Computed values

| Formula | Symmetry | Theory | Calculated band gap [eV] |
|---|---|---|---|
| copper zinc chloride Cu2ZnCl4 | #111 | LDA | 1.38 |
| Cd4SnGeO8 | #12 | HSE12 | 2.33 |
| Sr3CaRh4Sn4 | I4mm | HISS | 0.00 |
| intermetallic RuNiZn2 | #123 | HSE06 | 0.00 |